Computed values

Crystal	Symmetry	Case	experiment	Method	Remark	CBM effective mass [m0]
W4Se7S	#8	-3% biaxial strain in the (001) plane, other dimensions held	-	GFN1-xTB (tight binding)	doubtful	0.48
Au3NbSe4	#215	-	-	DFT (PBE)	-	0.20
clinopyroxene magnesium metagermanate	#15	-	-	PBEsol+D3(BJ)	-	0.34
BaPbHf2O6	#123	-2.4% biaxial strain in the (001) plane, other dimensions held	-	r2SCAN meta-GGA	-	0.65
TlSe-type KInS2	-	-	-	r2SCAN meta-GGA	-	0.31
ThO2	Fm-3m	-2% biaxial strain in the (001) plane	-	r2SCAN meta-GGA	doubtful	1.45
HfZrTi2S8	#35	-	-	r2SCAN meta-GGA	doubtful	0.32
ZrSnS2Se2	#156	-	-	r²SCAN+D3(BJ)	-	0.46
MgZn5O6	#164	-1% uniaxial strain along [11-20]	-	DFT (PBE)	-	0.20
Li8SnO6	R-3	+2% biaxial strain in the (10-10) plane	-	PBE+D3(BJ)	-	0.57
InGa3P4	#8	+2.4% biaxial strain in the (100) plane	-	DFT-LDA	-	0.10
Cs2BiSbO4	#5	C2 order with 33% unlike pairs	-	DFT (PBEsol)	-	0.91
Cd2HgZnS4	P3m1	+1.6% biaxial strain in the (0001) plane	-	r2SCAN meta-GGA	-	0.13
monoclinic indium monoselenide	#12	-	InSe (phase not stated): electron mass 0.143 m_e	PBE+D3(BJ)	-	0.20
HfGeO4 (hafnium germanate)	#115	on the lattice of HfSnO4	-	vdW-DF-C09	-	0.16
Zn5Se2Te3	#8	-	-	DFT (PBE)	-	0.08
Mg6SeSTe4	#143	-	-	DFT-LDA	-	0.20
Bi2Sb4Se6Te3	-	sheet, +1.2% biaxial strain in its plane	-	GLLB-SC	-	0.12
La2YAlO6	#123	-	-	DFT (PBE)	-	0.82
Ga5P2As3	I-4m2	-	-	DFT (PBE)	-	0.08
CdZnS2	#160	-0.8% uniaxial strain along [0001]	-	DFT (PBE)	-	0.15
TiGeSiO6	P2	-	-	r2SCAN meta-GGA	doubtful	3.22
beta-sodium disulfide	-	+2% biaxial strain in the (0001) plane	-	DFT (PBE)	-	0.58
Ga2AlPAs2	#119	-3.6% biaxial strain in the (100) plane, other dimensions held	-	PBEsol+D3(BJ)	-	0.33